AlN(0001) surface terminated by NH₂ on three quarters of the top Al and by NH₃ on the remaining quarter, reaction AcOH → C2H3O2* + H* (AcOH = acetic acid), slab cell with a surface area of 1.00 nm² by r2SCAN+rVV10 (remark: this method missed its lab check on barriers; the polar slab has an unscreened field) => activation barrier from the adsorbed state 0.00 eV, ΔE‡ relative to the separated reactants -0.63 eV
gas-phase dissociation Zr(OMe)4(OH2)⁻ (in loosely held pieces) → Zr(OMe)4⁻ + H2O by ωB97M-V//ωB97X-D3(BJ) (remark: not checked against measurements; the ion is at best metastable) => dissociation energy (T = 0 K) 0.56 eV
[Cu(C₂H₇NO)₂(H₂O)₂]²⁺ in aqueous solution, octahedral, doublet, ligand bound by 2 alcohol OH and 2 amine N, protonated at coordinated alcohol O ×2; ligand, in any protonation state: ethanolamine by ωB97M-V/SMD//B3LYP-D4 with no outer waters => intrinsic atomic orbital partial charge on copper 1.38 e, mean intrinsic atomic orbital charge per ethanolamine ligand 0.25 e, average IAO charge per water ligand 0.06 e, highest IAO charge on any H atom 0.428 e, integrated spin density on Cu 0.74
molecular N₂ interstitial defect in amorphous InGaO (In/Ga = 1/1), charge state 0, molecular N₂, neither N atom bonded to a metal by DFT (r2SCAN) (remark: a learned potential made the glass) => d(N–N) 1.093 angstrom, highest harmonic vibrational frequency of the defect atoms (host fixed) 2391 1/cm, Bader charge averaged over those N atoms -0.05 e
WN (Pm3̄m), Mn_N defect, rich limits from the elemental reference phases or the onset of spontaneous vacancy formation, neglecting secondary compound phases by RPBE on r2SCAN geometries (remark: not checked against measurements) => E_sol(Mn), W-rich, μ_Mn = E_bulk(Mn) 0.85 eV, E_sol(Mn), N-rich, μ_Mn = E_bulk(Mn) 1.33 eV
AlB2-type TaB₂ (P6/mmm), r2SCAN-optimized geometry by r2SCAN + Boltzmann transport with a constant mean free path (remark: not checked against measurements) => transverse orbital magnetoresistance ratio averaged over three axes for field times mean free path of 100 T nm 1.1 %, transverse orbital magnetoresistance ratio averaged over three axes for field times mean free path of 1000 T nm 25 %, orbital contribution to the longitudinal magnetoresistance at Bλ = 100 T nm, averaged over x, y and z 0.47 %, orbital contribution to the longitudinal magnetoresistance at Bλ = 1000 T nm, averaged over x, y and z 13 %
amorphous TiO₂ surface with an OH density of 4.1 nm⁻², reaction O-H* + Hf(NMe2)4 → O-Hf(NMe2)3* + HNMe2 (Hf(NMe2)4 = tetrakis(dimethylamido)hafnium) at a full inhibitor layer of acetylacetone (enol) (bound by Hacac + OH* → C5H7O2* + H2O; 2.0 per nm²), less one molecule per cell,, slab cell with a surface area of 1.46 nm² by r2SCAN+rVV10 (remark: not checked against measurements; one patch of a glass that a learned potential made) => ΔE‡ relative to the separated reactants -1.29 eV, activation barrier from the adsorbed state 0.48 eV, ΔETS = ETS(with inhibitor) − ETS(without inhibitor), best site on each surface 0.90 eV, reaction energy from the separated reactants to the adsorbed products -2.55 eV, reaction energy from the separated reactants to the separated products -2.52 eV
low-density a-InGaZnO₄ model with ρ = 4.75 g·cm⁻³, Zn atom (with a share of the trapped electrons; neighbours O at 1.91, 2.00 and 2.12 Å; nearest metal In at 2.63 Å; 4.03 Å from the defect) at interstitial H (charge -1; as a hydroxyl; nearest metals Zn at 2.4 Å, In at 2.7 Å, Ga at 3.0 Å, Zn at 3.4 Å and Zn at 4.0 Å) by HSE06 on r2SCAN geometries (remark: such values missed their lab check; a learned potential made the glass; metals trap two of the electrons, and in HSE06 such forms are almost never as stable as charge +1; includes a lasting rearrangement of the glass) => C_Q (e²qQ/h) of ⁶⁷Zn -19.7 MHz, asymmetry ηQ of the quadrupole coupling tensor 0.79
amorphous 10:1:1 indium-gallium-zinc oxide, O atom (bonded to 3 In; 3.04 Å from the defect) at interstitial H (charge +1; as a hydroxyl; nearest metals In at 2.6 Å, In at 2.7 Å, In at 2.8 Å, Ga at 3.0 Å and In at 3.2 Å) by DFT (r2SCAN) (remark: not checked against measurements; a learned potential made the glass; without the cell's charged background, about 0.2 eV higher per unit of positive charge; with the core hole its sign may differ) => O 1s BE shift (initial state only) vs. mean O BE of the defect-free film -0.19 eV, defect-induced initial-state shift in the O 1s binding energy of the same atom 0.11 eV
an antiparallel bilayer of HfS2 on H-MoTe2 midway between AbA BaC and AbA CbA stacking, sites lettered from the bottom, anions in capitals, strained to a common lattice by DFT-LDA (remark: not checked against measurements; rough, as the gap is nearly or fully closed) => E − E(AbA BaC) 6.74 meV per unit cell, interlayer distance between facing atomic planes 3.168 angstrom, ΔV (top vacuum − bottom vacuum) -369.4 mV
the aqueous equilibrium H4P2O7 ⇌ H3P2O7⁻ + H⁺, ligand, in any protonation state: pyrophosphate by ωB97M-V/SMD//B3LYP-D4 with 12 explicit outer waters (remark: the method's mean absolute error on like measurements is 1.1 log units; a species often fell apart among outer waters) => acid dissociation constant (pKa) at 25 °C -2.4, ΔrG° at 25 °C -13.6 kJ/mol
Br adatom on Al/Sc-terminated Al₃Sc(111) by r2SCAN+rVV10//rev-vdW-DF2 (remark: the same calculation in rev-vdW-DF2 missed its lab check) => adsorption energy, with more negative values meaning stronger binding -3.62 eV, energy of formation from HBr(g) and H₂(g) -1.93 eV
the aqueous cleavage of the Ge-Si bond of Ge(SiH3)2(OH)-SiH3 (a cluster model of SiGe) by F⁻, 3 further explicit waters, etchant at 1 mol/L, associative path by r2SCAN-D4/SMD//B3LYP-D4 (remark: this method missed its lab check) => free energy of the pre-reaction complex with respect to the isolated reactants at 25 °C 17.5 kJ/mol, relative Gibbs energy of intermediate 1 (adduct, 25 °C, separated reactants = 0) 36.4 kJ/mol, free energy of the second transition state (Ge–Si bond breaking) relative to the isolated reactants at 25 °C 140.8 kJ/mol, Gibbs free energy of the second intermediate (bond cleaved, new group on the central atom) relative to the separated reactants at 25 °C 129.9 kJ/mol, relative Gibbs energy of the third transition state (hydrogen transfer, 25 °C, separated reactants = 0) 127.1 kJ/mol, free energy of the product complex with respect to the isolated reactants at 25 °C 33.9 kJ/mol
gaseous AlMe(NCO)⁺, singlet, cation of: (isocyanato)(methyl)aluminium by ωB97X-D3(BJ) => stockholder (Hirshfeld) charge on Al 1.03 e, Hirshfeld partial charge on the methyl (Me) ligand 0.07 e, Hirshfeld charge on the isocyanato ligand -0.10 e
sp²-bonded a-BN with one extra Na atom, charge state +1, ground-state site in each structural model, averaged over models by DFT (r2SCAN) (remark: the glass is a bond-switching model) => Bader charge of Na 0.89 e, total spin moment M_tot 0 Bohr magnetons
quartz (SiO₂) (P3₂21), Ga_Si–Hᵢ pair, overall spin moment 1 μB when the defect charge is -1, 0 μB when it is -2, metastable arrangement when it is -2 by HISS (remark: it has rearranged away from the named sites; one charge is never the lowest (negative U); the pair isn't bound at some charges; such values missed their lab check) => Franck–Condon shift dFC in charge state -1, from the geometry of charge state -2 2.50 eV, SHR in charge state -1, from the geometry of charge state -2 110, accepting-mode phonon energy ħΩ for charge state -1, along the -1/-2 configuration coordinate 21 meV, Franck–Condon shift dFC in charge state -2, from the geometry of charge state -1 2.10 eV, SHR in charge state -2, from the geometry of charge state -1 64, accepting-mode phonon energy ħΩ for charge state -2, along the -1/-2 configuration coordinate 29 meV
tetragonal rutile SnO₂, F_O defect, lowest formation energy configuration for each q by DD-r2SCAN (remark: not checked against measurements) => relaxation volume of the defect with charge +1, electron chemical potential at the VBM 0.6 Å^3, relaxation volume in charge state +1 with the Fermi level at the conduction band minimum 9.2 Å^3, strain derivative of the defect formation energy, dE_f/dε, for biaxial tension in the (001) plane, q = +1, EF at the VBM 7 meV/%, formation energy change per unit tensile strain under [100] uniaxial stress, q = +1, EF at the valence band maximum 1 meV/%
single Rh atom on free-standing ML 1H-TaS₂ with one empty S column by r2SCAN+rVV10 on rev-vdW-DF2 geometries (remark: this method missed its lab check; noisy, as this method makes the sheet falsely magnetic) => E_bind at the most favourable binding site, free-atom reference, positive when bound 6.70 eV, relative energy of the permeation transition state (reference: isolated atom) -5.02 eV, energy at the most stable site relative to an adatom on the pristine sheet -2.73 eV, energy difference between the penetration transition state and an adatom on the pristine sheet, positive if the transition state is higher -1.05 eV
TiB (Pnma), averaged over orientations, single crystal with fully diffuse surfaces by RPBE + a Boltzmann size-effect model (remark: not checked against measurements; its bulk resistivity comes from a calculation that missed its lab check) => resistivity at 295 K for a film thickness of 5 nm 33.6 micro-ohm cm, resistivity at 295 K for a film thickness of 10 nm 26.8 micro-ohm cm, resistivity at 295 K for a film thickness of 20 nm 23.3 micro-ohm cm, resistivity at 295 K for a film thickness of 50 nm 21.3 micro-ohm cm
amorphous Ta₂O₅ surface with an OH density of 4.7 nm⁻², tetrakis(dimethylamido)hafnium adsorbed on a full inhibitor layer of butylphosphonic acid (bound by BuPO3H2 + OH* → PC4H10O3* + H2O; 4.7 per nm²), less one molecule per cell,, 1.27 nm² surface unit cell, gas-phase pressure of 10 Pa by transition-state theory on optB88-vdW//r2SCAN+rVV10 (remark: not checked against measurements; one patch of a glass that a learned potential made; the reference layer relaxed to a lower form; the slab has a lower form; with estimated vibrations) => lg θeq for molecular adsorption at 250 °C, with no reactions considered -4.6
a shorted capacitor of polar (Pca21) Hf0.5Zr0.5O2 (001) between Ti-ended TiN(111) electrodes, 8 cation planes thick, ordered alloy, rock-salt TiN strained to fit the film, abrupt single-domain model, polarization counted from cubic fluorite, with 1 O added for each outermost cation at its top interface, polarized away from the top interface by TASK on r2SCAN+rVV10 geometries (remark: not checked against measurements; the film became distorted at an interface) => through-thickness electric field in the film (positive along P, negative against it) -6.6 MV/cm
Ti(CH₃CH(CH₂)CH₃)Br₃ on Al-terminated Al₃Ti(110) by rev-vdW-DF2 => shortest titanium-titanium bond from adsorbate to surface 2.76 angstrom, nearest-neighbour Ti_ads–Al_surf distance 2.78 angstrom, nearest-neighbour Br_ads–Al_surf distance 2.49 angstrom, nearest-neighbour C_ads–Al_surf distance 2.14 angstrom, maximum Ti–Br bond distance in the adsorbate 2.67 angstrom, Ti-C bond length of the adsorbed species 2.44 angstrom
oxygen vacancy (V_O) in the vicinity of the β-Ga₂O₃(2̄01)/amorphous Al₂O₃ interface, 0.7 Å into the amorphous Al2O3 from interface 2, at a site bonded to 2 Al + 2 Ga, Fermi level at the VBM of β-Ga2O3, against O2 molecules by HISS (remark: one site in one model; not checked against measurements) => E_f (q = +1) 1.46 eV, E_f (q = 0) 5.92 eV
gas-phase dissociative electron attachment e⁻ + TeEtF → TeEt + F⁻ by B2GP-PLYP-D3(BJ)//ωB97X-D3(BJ) (remark: not checked against measurements) => 0 K thermochemical limit for the reaction 0.16 eV
the first transition state in the aqueous cleavage of the Si-O bond of SiF2-O in the ring SiF2O(SiH2O)3 (a cluster model of SiO2) by acid hydrolysis with H3O⁺, 3 further explicit waters, etchant at 1 mol/L, associative path; at this point: Si-O forms by B3LYP-D4/C-PCM => interatomic distance r(Si-O) for the bond to the departing group 1.616 angstrom, magnitude of the unstable-mode frequency 160 1/cm, d(Si–O) of the forming bond 2.331 angstrom, entering group–reaction centre–leaving group angle 82 deg
the reaction AlBrCl* → AlCl* + Br* on Al-terminated γ-TiAl(110) by r2SCAN+rVV10//rev-vdW-DF2 (remark: the same calculation in rev-vdW-DF2 missed its lab check; the slab's lower magnetic state isn't used) => intrinsic activation energy of the surface step, from the adsorbed reactant 0.31 eV
Ca2Pt2In (C2/c), r2SCAN structure, axes b < c < a by LAK + Boltzmann transport with a constant mean free path (remark: not checked against measurements) => transverse orbital magnetoresistance ratio averaged over three axes for field times mean free path of 100 T nm 3.1 %, transverse orbital magnetoresistance ratio averaged over three axes for field times mean free path of 1000 T nm 60 %, orbital contribution to the longitudinal magnetoresistance at Bλ = 100 T nm, averaged over x, y and z 1.5 %, orbital contribution to the longitudinal magnetoresistance at Bλ = 1000 T nm, averaged over x, y and z 29 %
ordered Hf₀.₅Zr₀.₅O₂ (Cmmm), Al_Zr defect by DD-RSH-CAM (remark: this method missed its lab check) => highest stable defect charge state 3 e, minimum stable charge q_min -1 e
clean W(110), reaction [C2H6N]* + Hf(OiPr)4 → OiPr* + [C2H6N]Hf(OiPr)3 (Hf(OiPr)4 = tetraisopropoxohafnium) at a full inhibitor layer of bis(dimethylamino)dimethylsilane (bound by SiMe2(NMe2)2 → SiC4H12N* + C2H6N*; 1.3 per nm²), slab cell with a surface area of 1.48 nm² by optB88-vdW//r2SCAN+rVV10 (remark: not checked against measurements; from a constrained structure, not a true saddle) => ΔE‡ relative to the separated reactants 0.98 eV, activation barrier from the adsorbed state 2.19 eV
amorphous 2:1:1 indium-gallium-zinc oxide, O atom (bonded to 1 In, 1 Ga and 1 Zn at 1.84 to 2.14 Å), defect-free, melt-quenched sample 3 by r2SCAN with semicore states (remark: such values missed their lab check; a learned potential made the glass) => C_Q(¹⁷O) -3.48 MHz
hydroxylated HfO₂(1̄11) in the monoclinic phase, with terminal OH at 2.3 per nm², bridging OH at 2.3 per nm² and H₂O at 2.3 per nm², etch step *Hf + *OH + HF(g) + HF(g) → *Hf-F + HF(g) + H2O(g) (HF turning OH into H2O, with a second HF as the proton's relay), A = 1.31 nm² per surface cell by r2SCAN+rVV10 (remark: the saddle covers only a later part of the step) => Hf-F separation at the saddle point (bond formed in the reaction) 2.08 angstrom, F-H separation at the saddle point (bond formed in the reaction) 1.00 angstrom, O-H separation at the saddle point (bond formed in the reaction) 0.97 angstrom, F-H interatomic distance at the saddle point, shorter of two bonds the reaction breaks 1.34 angstrom, r‡(F-H), longer of two cleaved bonds 2.23 angstrom, interatomic O-Hf distance in the activated complex (bond cleaved by the reaction) 2.27 angstrom
aqueous In-P scission with H₃PO₄ as the etching species (InCl₂(H₂O)-PH₂ cluster for InP), explicit solvation by 3 further H2O, 1 mol dm⁻³ etchant, mechanism in which the metal first coordinates the new ligand by ωB97M-V/SMD//B3LYP-D4 (remark: this method missed its lab check; the metal has fewer neighbors than in many solids, so may react far more easily than its film; the metal may hold too few waters; ωB97M-V's barriers on metals are below measured ones) => maximum Gibbs energy rise from the reactants or any minimum to a later transition state at 25 °C 59.9 kJ/mol, log10 of the pseudo-first-order Eyring rate constant per bond in s⁻¹ at 25 °C and 1 mol/L etchant 2.3